DFT results

r2SCAN predicts that a Zn atom (neighbours O at 1.96, 1.96, 1.98 and 2.08 Å; nearest metal In at 2.88 Å; 2.36 Å from the defect) at interstitial H (charge +1; as a hydroxyl; nearest metals Zn at 2.3 Å, Zn at 2.4 Å, In at 2.6 Å, In at 2.6 Å and In at 2.8 Å) in amorphous 3:1:2 indium-gallium-zinc oxide (remark: such values missed their lab check; a learned potential made the glass) has a ⁶⁷Zn quadrupolar coupling constant C_Q of -19.9 MHz and an EFG asymmetry parameter η of 0.69.

CCSD(T)//ωB97X-D3(BJ) gives the Mn⁺ + O$_{2}$CH⁻ ion-pair channel in electron collisions with gas-phase Mn(O$_{2}$CH) (remark: not checked against measurements) a thermochemical threshold E$_{th}$(0 K) of 7.78 eV.

r2SCAN gives F on C's site next to a vacancy of C in 4H-SiC [P63mc] (4H polytype, charge +1, Cs symmetry) a length of the defect's F-Si bond of 1.630 Å and a net μ$_{spin}$ of 0 μ_B.

LDA predicts that wurtzite AlN with 8.33% Si on the cation sublattice and 8.33% C on the anion sublattice (stress-free, one quasi-random Al44Si4C4N44 cell) (remark: the same calculation in r2SCAN+rVV10 missed its lab check) has a thickness-extensional coupling factor squared, k_t² of 7.9 %.

HSE06-D3(BJ)//r2SCAN+rVV10 predicts that the reaction SiH2Cl* → SiHCl* + H* (decomposition of an adsorbed fragment; the group's H moves to a surface Si atom that is two bonds from its site, and its Si atom bonds to a surface Si atom that is bonded to its site) at two neighbouring rebonded atoms at a step's foot (Si-SiH2Cl and Si-Cl) on otherwise clean Si(001)-(2×1) with rebonded SB step edges (4.73 nm² cell) (remark: not checked against measurements; a bare dimer is flat rather than buckled in some state; the steps were kept buckled, though a level form with spins is lower in some methods) has a reaction energy ΔE of -0.72 eV and a reaction energy for forming the product at the most favorable site found of -1.01 eV.

HSE06 gives Ga$_{0.75}$Sc$_{0.25}$N (wurtzite), La content 8.33% of cation sites (stress-free, one quasi-random Ga32Sc12La4N48 cell) (remark: not checked against measurements) a cell length a of 3.346 Å and a unit-cell dimension along the c axis of 5.258 Å.

HSE06 predicts that a Br dopant on an O site in anatase titania [#141] (with the pure elements as reservoirs) (remark: not checked against measurements) has a midgap formation energy of 3.52 eV, a defect charge state q (E$_{F}$ at midgap) of 1 e, a formation energy in the +5 charge state with the Fermi level at the valence band maximum of -4.40 eV, a formation energy in the +3 charge state with the Fermi level at the valence band maximum of -1.62 eV and a formation energy in the +1 charge state with the Fermi level at the valence band maximum of 1.68 eV.

r2SCAN with HSE06 band edges gives C on Hf's site in HfZrO4 [P21] (an ordered alloy) (remark: a charge may not be stable; such peaks were too low in GaN) an emission peak energy for radiative hole capture in charge state -3 of 3.41 eV.

r2SCAN with half a core hole gives an O atom (neighbours Ga at 1.89 Å (which has 4 O), Ga at 1.90 Å (4 O), In at 2.15 Å (5 O)) in low-density a-InGaZnO$_{4}$ (ρ = 4.75 g/cm³) (defect-free, quenched sample 2, 1 eV broadening, energy scale calibrated to ZnO's measured peak) (remark: not checked against measurements; a learned potential made the glass) a σ$_{peak}$ (O K-edge absorption, 1st of 3 peaks) of 0.95 Mb, an absolute height of the 2nd of 3 peaks in the oxygen K-edge absorption spectrum of 1.09 Mb and an O K-edge absorption cross section at the 3rd of 3 peaks of 0.95 Mb.

LAK on r2SCAN geometries predicts that an In atom (bonded to 5 O and 1 H; to 6 O without the defect; 1.84 Å from the defect) at an O vacancy holding two H (charge 0; as two H on metals; the missing O was bonded to 3 In; nearest metals In at 2.0 Å, In at 2.2 Å, In at 2.5 Å, Zn at 2.6 Å and In at 3.6 Å) in amorphous 3:1:1 indium-gallium-zinc oxide (remark: such values missed their lab check, which had only other elements; a learned potential made the glass) has a ¹¹⁵In C_Q of 127 MHz.

LAK on r2SCAN geometries predicts that an O atom (bonded to 2 Ga and 1 Zn at 1.84 to 1.92 Å) in amorphous 1:1:2 indium-gallium-zinc oxide (defect-free, quenched sample 2) (remark: such values missed their lab check; a learned potential made the glass) has a ¹⁷O quadrupole coupling C_Q (eQV_zz/h) of 3.34 MHz.

HSE06 predicts that interstitial O in a non-crystalline In-Ga-Zn mixed oxide (In:Ga:Zn = 1:3:6 by moles of metal) (at a site where it rests at charge 0 as a peroxide ion, with O bonded to Zn at 1.96 Å, Zn at 1.98 Å, and O bonded to Zn at 2.01 Å, Zn at 2.07 Å) (remark: a learned potential made the glass; not checked against measurements, and a related check on crystals missed; a single hole may be bound too weakly; one site in one model) has a double acceptor level (-/2-) below E$_{c}$ of 1.41 eV and a double acceptor level (-/2-) above E$_{v}$ of 1.32 eV.

rev-vdW-DF2 predicts that Ag4 cluster on defective freestanding 1L-MoS$_{2}$, with 1 of every 16 top-face S atoms missing (lowest form found, unreacted with the surface) (remark: the same calculation in r2SCAN+rVV10 missed its lab check; each separated part has a vacancy of its own) has a −E$_{form}$ per atom of the adsorbed cluster, relative to isolated adatoms (positive = stable) of -0.42 eV, an E_(N−1) + E$_{1}$ − E$_{N}$ (adsorbed clusters and isolated adatom) of -0.66 eV and an E$_{frag}$ (2 + 2 atoms, fragments adsorbed) of 0.61 eV.

PBEsol ΔSCF on r2SCAN+rVV10 geometries predicts that a C atom (in a molecule with no bond to the surface; bonded to 2 H, O and C; one of 3 alike) of intact adsorbed (3-aminopropyl)triethoxysilane on a-SiO$_{2}$ with CH$_{3}$ bonded to surface Si at 4.1 groups/nm² (coverage 0.69 per nm²) (remark: its lab check passed, but had no case like this; one small patch, and a learned potential made the glass) has a C 1s core-level binding energy (CLBE, from the surface's pre-adsorption vacuum level, aligned to one measured peak) of 291.52 eV.

CCSD(T)//ωB97X-D3(BJ) gives the gas-phase dissociative ionization e⁻ + Cu(OMe)2 → Cu(OMe) + OCH3⁺ (rearranged) + 2 e⁻ (remark: not checked against measurements) a thermochemical threshold E$_{th}$(0 K) of 9.70 eV.

PBEsol + Landauer transport predicts that the Σ9 (114)[1-10] symmetric tilt grain boundary in rock-salt HfN (remark: the same calculation in r2SCAN missed its lab check on pure metals' clean boundaries; its magnetic state is unsure) has a specific resistance (resistance × area) of 2.22 fΩ m², an average reflection probability R of 71.2 % and an areal Landauer conductance of 0.3208 ×10¹⁵ S/m².